First-principles data

* Y2PtAuAl4 (No. 38): r²SCAN interband contribution to ε2 at 3 eV 13, interband contribution to ε2 at 5 eV 8.9
* WMo3 (R-3m): r²SCAN interband contribution to ε2 at 3 eV 24, interband contribution to ε2 at 5 eV 26
* YAg4Al8 (I4/mmm): r²SCAN interband contribution to ε2 at 3 eV 20, interband contribution to ε2 at 5 eV 4.1
* BaNiGa3 (I4mm): r²SCAN interband contribution to ε2 at 3 eV 11, interband contribution to ε2 at 5 eV 7.9
* CaC2-type lutetium dicarbide: r²SCAN interband contribution to ε2 at 0.5 eV 1.7, interband contribution to ε2 at 0.75 eV 0.50, interband contribution to ε2 at 1 eV 0.24, interband contribution to ε2 at 1.25 eV 0.15, interband contribution to ε2 at 1.5 eV 0.11, interband contribution to ε2 at 2 eV 0.08
* TiTa3Ge2C2 (P3m1): r²SCAN interband contribution to ε2 at 0.5 eV 61, interband contribution to ε2 at 0.75 eV 45, interband contribution to ε2 at 1 eV 33, interband contribution to ε2 at 1.25 eV 30, interband contribution to ε2 at 1.5 eV 29, interband contribution to ε2 at 2 eV 18
* Pt7InP2 (No. 139): r²SCAN interband contribution to ε2 at 3 eV 12, interband contribution to ε2 at 5 eV 9.0
* BaNi4Si12 (Im-3): r²SCAN interband contribution to ε2 at 0.5 eV 101, interband contribution to ε2 at 0.75 eV 81, interband contribution to ε2 at 1 eV 60, interband contribution to ε2 at 1.25 eV 40, interband contribution to ε2 at 1.5 eV 26, interband contribution to ε2 at 2 eV 25
* Ca2Ir2InGe3 (Cm): r²SCAN interband contribution to ε2 at 3 eV 11, interband contribution to ε2 at 5 eV 8.0
* CaCuAu4Zn2 (No. 166): r²SCAN interband contribution to ε2 at 0.5 eV 45, interband contribution to ε2 at 0.75 eV 69, interband contribution to ε2 at 1 eV 44, interband contribution to ε2 at 1.25 eV 28, interband contribution to ε2 at 1.5 eV 22, interband contribution to ε2 at 2 eV 12
* Ca2Ir2Sn3 (No. 12): r²SCAN interband contribution to ε2 at 0.5 eV 39, interband contribution to ε2 at 0.75 eV 23, interband contribution to ε2 at 1 eV 18, interband contribution to ε2 at 1.25 eV 17, interband contribution to ε2 at 1.5 eV 15, interband contribution to ε2 at 2 eV 15
* NpRh3H (No. 221): r²SCAN interband contribution to ε2 at 3 eV 22, interband contribution to ε2 at 5 eV 14
* Hf2Ga5 (P4/mbm): r²SCAN interband contribution to ε2 at 3 eV 19, interband contribution to ε2 at 5 eV 8.9
* MgPd2Si2 (No. 69): r²SCAN interband contribution to ε2 at 3 eV 7.4, interband contribution to ε2 at 5 eV 6.2
* LaAu4Zn2 (I4/mmm): r²SCAN interband contribution to ε2 at 3 eV 11, interband contribution to ε2 at 5 eV 5.8
* SrNi2Ir (R3m): r²SCAN interband contribution to ε2 at 0.5 eV 59, interband contribution to ε2 at 0.75 eV 44, interband contribution to ε2 at 1 eV 38, interband contribution to ε2 at 1.25 eV 38, interband contribution to ε2 at 1.5 eV 33, interband contribution to ε2 at 2 eV 14